DFT results

Formula, System, Functional, Remark, Shortest adsorbate-to-substrate C–Ru bond distance [Å], Longest Ru-C bond length in the adsorbate [Å], "r_max(C–C), adsorbate-internal bonds [Å]"
Ru(C6H6)(tmm) adsorbed on Ru(0001) precovered with 7.5 NH per nm², "1.59 nm² cell, tmm: trimethylenemethane", rev-vdW-DF2, the layer has a lower arrangement that the search missed, 2.29, 2.30, 1.46